DFT results

Within PBE, the (001) orthorhombic CsI3 surface in Pnma (film 15.1 angstroms in thickness) is found to have an electron affinity of 4.0 eV.
Within PW91, the (110) zinc blende AlSb surface (film 15.4 angstroms in thickness) is found to have an electron affinity of 4.2 eV. Experiment gives it an electron affinity of 3.65 eV (single crystal, (110) face, photoelectric threshold minus gap).
the (100) orthorhombic NaBiS2 surface in Fdd2 (film 9.9 angstroms in thickness) was studied in PBEsol, where its electron affinity equals 3.9 eV.
the (11-20) rhombohedral ordered PbS0.5Se0.5 surface in R-3m (film 8.6 angstroms in thickness) was studied in PBEsol, where its electron affinity equals 3.5 eV.
Within optB86b-vdW, the (100) surface of low cristobalite (SiO2) (film 10.2 angstroms in thickness) is found to have an electron affinity of 5.2 eV. Experimentally, SiO2 (amorphous) has an electron affinity of 0.9 eV (298 K).
Within PBE, an atomically thin sheet of HfZrN2Cl2 (remark: doubtful) is found to have an electron affinity of 4.6 eV.
Within PBEsol, the (001) cubic PtSnSe surface in P213 (film 12.7 angstroms in thickness) is found to have an electron affinity of 4.7 eV.
Within PBE+D3(BJ), the (0001) rhombohedral InAlTe3 surface in R-3 (film 19.5 angstroms in thickness) is found to have an electron affinity of 5.1 eV.